| Compound | Case | Method | Remark | Result |
|---|---|---|---|---|
| the aqueous cleavage of the Ge-Si bond of GeH(SiH3)2-SiH3 (a cluster model of SiGe) by HF with H3O⁺ | 3 further explicit waters, etchant at 1 mol/L, its parts already together, dissociative path | ωB97M-V/SMD//B3LYP-D4 | this method missed its lab check | electronic energy of the reactant complex relative to the isolated reactants -21.1 kJ mol⁻¹; electronic energy of the first transition state relative to the separated reactants (Ge-Si breaks and 2 H transfers) 135.6 kJ/mol; electronic energy of the intermediate relative to the separated reactants (with the bond broken and nothing in its place) 82.8 kJ/mol; TS2 electronic energy referenced to the free reactants (Ge-F bond-forming step) 89.2 kJ mol⁻¹; electronic energy of the exit-channel complex relative to the separated-reactant asymptote -28.9 kJ mol⁻¹ |
| In–Sb bond cleavage in In(OH)2(H2O)-SbH2 (a cluster model of InSb) by HBr in aqueous solution | 3 further explicit waters, etchant at 1 mol/L, its parts already together, a path on which the metal first binds the new group | ωB97M-V/SMD//B3LYP-D4 | this method missed its lab check; includes the metal's uptake of water; the metal may hold too few waters | electronic energy of the reactant complex relative to the isolated reactants -131.2 kJ mol⁻¹; electronic energy of the first intermediate (bond intact, new non-water ligand on the metal) relative to the separated reactants -138.7 kJ mol⁻¹; second-step (H transfer) transition-state electronic energy relative to the reactants at infinite separation 0.0 kJ mol⁻¹; second-intermediate electronic energy (bond not yet cleaved, incoming non-water group coordinated to the metal, zero at infinitely separated reactants) -58.1 kJ mol⁻¹; electronic energy of TS3 (In-Sb bond cleavage) relative to the separated reactants -39.8 kJ mol⁻¹; electronic energy of the exit-channel complex relative to the separated-reactant asymptote -68.0 kJ mol⁻¹ |
| the aqueous cleavage of the Si-Ge bond of SiH2-Ge on an edge of a ten-atom cage cut from silicon and capped with H, as on a (100) face, with Si elsewhere (a cluster model of SiGe) by HF2⁻ | 3 further explicit waters, etchant at 1 mol/L, associative path | ωB97M-V/SMD//B3LYP-D4 | this method missed its lab check | electronic energy of the reactant complex relative to the isolated reactants -26.2 kJ mol⁻¹; electronic energy of TS1 (Si–F bond formation) relative to the isolated reactants -0.7 kJ mol⁻¹; Eel(INT1, adduct) − Eel(separated reactants) -13.5 kJ mol⁻¹; electronic energy of the second intermediate (bond cleaved, new group on the central atom) relative to the separated reactants -4.2 kJ mol⁻¹; electronic energy of TS3 (H transfer) relative to the separated reactants 15.2 kJ mol⁻¹; electronic energy of the exit-channel complex relative to the separated-reactant asymptote -91.3 kJ mol⁻¹ |
| aqueous oxidation of the Si-H bond of Si(OH)-H on an edge of a ten-atom cage cut from silicon and capped with H, as on a (100) face (a cluster model of silicon) by H2O2 with F⁻ | 3 further explicit waters, etchant at 1 mol/L, its parts already together, multistep oxidation | ωB97M-V/SMD//B3LYP-D4 | this method missed its lab check | electronic energy of the reactant complex relative to the isolated reactants -47.6 kJ mol⁻¹; E_elec rel. to isolated reactants (TS1, Si-O formation/H transfer) 0.1 kJ mol⁻¹; electronic energy of the intermediate adduct with respect to the isolated reactants -9.5 kJ mol⁻¹; TS2 electronic energy relative to separated reactants (H-O forms, Si-H breaks, O-O breaks, H transfer) 44.2 kJ mol⁻¹; electronic energy of the exit-channel complex relative to the separated-reactant asymptote -497.2 kJ mol⁻¹ |
| reaction of water with Si(SiH3)3-F (a cluster model for silicon previously etched with a halogen) that breaks the Si-F bond in aqueous solution | 4 further explicit waters, in pure water, associative path | ωB97M-V/SMD//B3LYP-D4 | this method missed its lab check | electronic energy of the reactant complex relative to the isolated reactants -36.6 kJ mol⁻¹; Eel(INT1, adduct) − Eel(separated reactants) -20.1 kJ mol⁻¹; second-step (H transfer) transition-state electronic energy relative to the reactants at infinite separation 15.3 kJ mol⁻¹; electronic energy ΔE of intermediate 2 (adduct) referenced to the free reactants 12.5 kJ mol⁻¹; relative electronic energy of TS3 (Si-F bond breaking with 3 H transfers) vs. separated reactants 15.5 kJ mol⁻¹; electronic energy of the exit-channel complex relative to the separated-reactant asymptote -18.2 kJ mol⁻¹ |
| Si–N bond cleavage by H3PO4 together with H3O⁺ in the silicon nitride cluster model SiF3-N(SiH3)2 in aqueous solution | 3 further explicit waters, etchant at 1 mol/L, its parts already together, associative path | ωB97M-V/SMD//B3LYP-D4 | this method missed its lab check | electronic energy of the reactant complex relative to the isolated reactants -37.2 kJ mol⁻¹; electronic energy of TS1 (Si–O bond formation) relative to the isolated reactants -37.3 kJ mol⁻¹; second-step (H transfer) transition-state electronic energy relative to the reactants at infinite separation -24.6 kJ mol⁻¹; electronic energy of TS3 (Si-N bond cleavage) relative to the separated reactants -32.4 kJ mol⁻¹ |
| F⁻-mediated splitting of TaO(OH)2-OTaO(OH)2 (Ta2O5 model cluster) at its Ta–O bond under aqueous conditions | no further explicit waters, etchant at 1 mol/L, a path on which the metal first binds the new group | ωB97M-V/SMD//B3LYP-D4 | this method missed its lab check; includes the metal's uptake of water; the metal may hold too few waters; with so few waters the separated reactants lie too high, so the etchant seems too reactive; forms with a further bridge, which can be much lower, were left out | electronic energy of the reactant complex relative to the isolated reactants -81.3 kJ mol⁻¹; electronic energy of TS1 (Ta–F bond formation) relative to the isolated reactants -73.0 kJ mol⁻¹; electronic energy, with respect to the isolated reactants, of the intermediate with the bond unbroken and a new group other than H2O bound to the metal centre -154.6 kJ mol⁻¹; electronic energy of the second transition state (Ta–O bond breaking) with respect to the isolated reactants -71.6 kJ mol⁻¹; electronic energy of the exit-channel complex relative to the separated-reactant asymptote -79.4 kJ mol⁻¹ |
| reaction of HF(aq) with the low-k SiOCH model cluster Si(CH3)(OH)2-CH3 that cleaves the Si–C bond | 3 further explicit waters, etchant at 1 mol/L, dissociative path | ωB97M-V/SMD//B3LYP-D4 | this method missed its lab check | electronic energy of the reactant complex relative to the isolated reactants -32.1 kJ mol⁻¹; electronic energy of the first transition state relative to the separated reactants (Si-C breaks and 3 H transfers) 113.1 kJ/mol; electronic energy of the intermediate relative to the separated reactants (with the bond broken and nothing in its place) 77.6 kJ/mol; electronic energy of the exit-channel complex relative to the separated-reactant asymptote -148.4 kJ mol⁻¹ |
| the aqueous cleavage of the Si-N bond of Si(NHSiH3)(NH2)2-NH2 (a cluster model of silicon nitride) by F⁻ with NH4⁺ | 3 further explicit waters, etchant at 1 mol/L, its parts already together, associative path | ωB97M-V/SMD//B3LYP-D4 | this method missed its lab check | electronic energy of the reactant complex relative to the isolated reactants -37.1 kJ mol⁻¹; electronic energy of TS1 (Si–F bond formation) relative to the isolated reactants -20.9 kJ mol⁻¹; electronic energy of the intermediate adduct with respect to the isolated reactants -87.7 kJ mol⁻¹; electronic energy of the second transition state (Si–N bond breaking) with respect to the isolated reactants -49.0 kJ mol⁻¹; electronic energy of the exit-channel complex relative to the separated-reactant asymptote -124.0 kJ mol⁻¹ |
| aqueous-phase reaction in which HO2⁻ oxidizes the Ge-Ge bond of the germanium model cluster GeH2(GeH3)-GeH3 | 2 further explicit waters, etchant at 1 mol/L, one-step oxidation | ωB97M-V/SMD//B3LYP-D4 | this method missed its lab check | electronic energy of the reactant complex relative to the isolated reactants -25.7 kJ mol⁻¹; electronic energy of the transition state relative to the separated reactants (2 Ge-O bonds form, Ge-Ge breaks, O-O breaks and H transfer) 67.6 kJ/mol; electronic energy of the exit-channel complex relative to the separated-reactant asymptote -370.7 kJ mol⁻¹ |
| F⁻-induced Si–Si bond scission in the silicon model cluster SiH(SiH3)2–SiH3 in water | 3 further explicit waters, etchant at 1 mol/L, associative path | ωB97M-V/SMD//B3LYP-D4 | this method missed its lab check | electronic energy of the reactant complex relative to the isolated reactants -33.0 kJ mol⁻¹; Eel(INT1, adduct) − Eel(separated reactants) -5.7 kJ mol⁻¹; electronic energy of the second intermediate (bond cleaved, new group on the central atom) relative to the separated reactants 43.5 kJ mol⁻¹; E_rel(TS3) vs. separated reactants, Si-O forming, one H transferred 59.1 kJ mol⁻¹; electronic energy of the exit-channel complex relative to the separated-reactant asymptote -71.2 kJ mol⁻¹ |
| hydrolysis of the Si–H bond of the silicon cluster model Si(SiH3)3-H in water | 6 further explicit waters, in pure water, direct path with no adduct | ωB97M-V/SMD//B3LYP-D4 | this method missed its lab check | electronic energy of the reactant complex relative to the isolated reactants -25.5 kJ mol⁻¹; TS ΔEel vs. isolated reactants (Si-O forming, Si-H breaking, 4 H transfers) 101.5 kJ mol⁻¹; electronic energy of the exit-channel complex relative to the separated-reactant asymptote -40.4 kJ mol⁻¹ |
| aqueous cleavage of the Si-N bond of Si(SiH3)3-NHSiH3 (a cluster model of silicon-rich nitride) by F⁻ | 3 further explicit waters, etchant at 1 mol/L, associative path | ωB97M-V/SMD//B3LYP-D4 | this method missed its lab check | electronic energy of the reactant complex relative to the isolated reactants -31.3 kJ mol⁻¹; electronic energy of TS1 (Si–F bond formation) relative to the isolated reactants -20.2 kJ mol⁻¹; Eel(INT1, adduct) − Eel(separated reactants) -37.1 kJ mol⁻¹; second-step (H transfer) transition-state electronic energy relative to the reactants at infinite separation 10.9 kJ mol⁻¹; electronic energy ΔE of intermediate 2 (adduct) referenced to the free reactants 4.3 kJ mol⁻¹ |
| aqueous oxidation of the Si-H bond in SiH3-H by H2O2 with HF | 3 further explicit waters, etchant at 1 mol/L, its parts already together, one-step oxidation | ωB97M-V/SMD//B3LYP-D4 | this method missed its lab check | electronic energy of the reactant complex relative to the isolated reactants -9.8 kJ mol⁻¹; electronic energy of the transition state relative to the separated reactants (Si-O forms, H-O forms, Si-H breaks, O-O breaks and 4 H transfers) 98.6 kJ/mol; electronic energy of the exit-channel complex relative to the separated-reactant asymptote -449.4 kJ mol⁻¹ |
| aqueous oxidation of the Ge-Ge bond of Ge(OGeH3)3-GeH3 (a cluster model of germanium under its native oxide) by H2O2 | 3 further explicit waters, etchant at 1 mol/L, multistep oxidation | ωB97M-V/SMD//B3LYP-D4 | this method missed its lab check | electronic energy of the reactant complex relative to the isolated reactants -46.5 kJ mol⁻¹; electronic energy ΔE of transition state 1 (2 hydrogen transfers and Ge–O bond formation) referenced to the free reactants 23.2 kJ mol⁻¹; electronic energy of the intermediate adduct with respect to the isolated reactants 17.8 kJ mol⁻¹; TS2 electronic energy relative to the reactant asymptote, concerted Ge-O formation, Ge-Ge and O-O cleavage with H transfer 52.3 kJ mol⁻¹; electronic energy of the exit-channel complex relative to the separated-reactant asymptote -416.1 kJ mol⁻¹ |
| Si-H oxidation in Si(SiH3)2F-H by H2O2 with NH3 in water (Si cluster model) | 3 further explicit waters, etchant at 1 mol/L, its parts already together, multistep oxidation | ωB97M-V/SMD//B3LYP-D4 | this method missed its lab check | electronic energy of the reactant complex relative to the isolated reactants -32.6 kJ mol⁻¹; electronic energy of the intermediate adduct with respect to the isolated reactants -67.4 kJ mol⁻¹; electronic energy of the exit-channel complex relative to the separated-reactant asymptote -487.8 kJ mol⁻¹ |